According to hybrid DFT (HSE06), a nitrogen-vacancy complex (N_Ge–V_Ge) in Ge (germanium) (at the measured lattice, charge 0, spin 1/2, about Cs symmetry, nucleus: Ge with 4 Ge at 2.44 to 2.48 Å, 5.86 Å from the atom with the most spin, mean of 2 alike) (remark: probably depends on the cell's size; sensitive to the k-mesh; rough, as it's sensitive to the k-mesh; the isotropic part lacks core polarization) has a ⁷³Ge principal hyperfine coupling constant of smallest magnitude of -8.41 MHz, a ⁷³Ge principal hyperfine coupling constant of intermediate magnitude of -8.65 MHz and a ⁷³Ge A-tensor eigenvalue of largest magnitude of -15.4 MHz. At the RPBE//r2SCAN+rVV10 level, the etch step (*Ge)2SiCl2 + Cl(g) → (*Ge)SiCl3 + *Ge• (Cl• breaking the Si-Ge back bond, from the Si side; once the site has reacted with 1 Cl2) on (100)-(2×1) Si0.5Ge0.5 with one Cl on each dimer atom (one Si at the site coordinated before the step to Cl at 2.03 and 2.09 Å and Ge at 2.37 and 2.43 Å, 1.22 nm² simulation cell) (remark: r2SCAN+rVV10 missed its lab check on barriers; a higher saddle may lie on the way; includes the strain of a crowded layer; one random arrangement of the alloy; semilocal DFT tends to lower or remove radicals' barriers; the path was followed in a higher electronic state; the saddle covers only a later part of the step; the saddle may be that of another motion; without the halogen atom's spin-orbit coupling) shows an apparent activation barrier relative to the separated reactants of -0.16 eV. At the binary-encounter-Bethe (BEB) theory on G0W0 levels//ωB97X-D3(BJ) level, gaseous HNC (name: hydrogen isocyanide) (remark: not checked against measurements) shows a total ionization cross section at an incident electron energy of 200 eV of 3.02 Å², a total ionization cross section at an incident electron energy of 500 eV of 1.81 Å² and a total ionization cross section at an incident electron energy of 1000 eV of 1.11 Å². At the r2SCAN ΔSCF on r2SCAN+rVV10 geometries level, a surface Hf atom (bonded to 7 O; 1.5 Å below the adsorbate-free surface's top heavy atom) beside reacted Ta(NtBu)(NEt2)3 (turned into C16H40N4Ta (with H from the slab, on O)) on monoclinic HfO2(-111) hydroxylated to 2.3 bridged and 2.3 terminal OH groups/nm² (coverage = 0.57/nm2) (remark: its lab check passed, but had no case like this; its calibration, in a metal, may not carry over; other products may be lower; less sure for a transition metal in a compound) shows a Hf 4f7/2 core-level binding energy (CLBE, from the surface's pre-adsorption vacuum level, aligned to one measured peak) of 21.12 eV. According to rev-vdW-DF2, adsorbed HfNF2 on Hf/N-terminated HfN(100) (remark: this method missed its lab check) has a formation energy w.r.t. Hf(s) + HF(g) + NH3(g) + H2(g) of -5.23 eV. At the DFT (r2SCAN) level, manganese replacing hafnium in HfSiO4 (hafnium(IV) silicate) [#141] (total magnetic moment 3 μB for q = 0 and 4 μB for q = -1) (remark: from an extrapolated curve; such values missed their lab check) shows an E_rel (q = 0, from the q = -1 geometry) of 1.14 eV and a Huang–Rhys factor S for relaxation in charge state 0 from the geometry of charge state -1 of 23. At the RPBE on r2SCAN geometries level, Bi migration by the vacancy mechanism in NiAl [Pm-3m] (starting from Bi on Ni's site and a vacancy of Ni, whose lowest pair has Bi moved to Al's site) (remark: the same calculation in r2SCAN missed its lab check; may not be converged with the cell's size; an upper bound) shows an activation energy of diffusion at a fixed vacancy concentration of 1.60 eV. At the rev-vdW-DF2//r2SCAN+rVV10 level, the reaction In(CH3)2* → InCH3* + CH3* (decomposition of an adsorbed fragment; the group's CH3 moves to a surface As atom that is bonded to its site, and its In atom bonds to a surface As atom that is two bonds from its site) at a threefold atom at the trench's edge and the dimer atom that it bears (Ga-CH3 and As-In(CH3)2) on otherwise adsorbate-free β2(2×4) GaAs(001) (lateral cell area of 2.55 nm²) (remark: not checked against measurements; the surface rearranged as it relaxed) shows a reaction energy for forming the product at the most favorable site found of -0.13 eV. At the CCSD(T)//ωB97X-D3(BJ) level, the gas-phase dissociation MoCp(NH2)2 → MoCp(NH2) + NH2 (remark: not checked against measurements; a ground state's spin is unsure) shows a dissociation energy at 0 K of 3.14 eV. According to r2SCAN+rVV10, one He atom in CaMgSi2O6 in the amorphous state (solute at rest in its lowest-energy site in one amorphous cell, centred 2.6 Å from the nearest atom of the solute-free host, minimum solute–host separation r(He–O) = 2.63 Å) (remark: a learned potential made the glass) has a Bader charge on He of -0.03 e, a greatest distance moved by any atom of the glass of 0.07 Å and an E_strain (glass) of 0.01 eV. At the r2SCAN-D4//PBE0-D3(BJ) level, the gas-phase reaction IrCl3 → IrCl2 + Cl (remark: not checked against measurements; spin-orbit coupling is treated only roughly) shows an enthalpy of reaction at 298 K of 264.8 kJ mol⁻¹. At the r2SCAN+rVV10 level, the band of the bend of OH bonded to Si (mixed with the Si-O stretch of OH bonded to Si; motion of the slab's own bonds; one mode per cell) at the reacting site before the step B-O-H* + Hf(NMe2)4 → B-O-Hf(NMe2)3* + HNMe2 (earlier: BCl3 binds at O-H and loses Cl as HCl, then H2O replaces the grafted group's Cl with OH, releasing HCl (twice)) on α-cristobalite SiO2(101) with a single-silanol density of 4.9 nm⁻² (A_cell = 1.6 nm²) shows an assigned motion's contribution to the vibrational band of 49 %.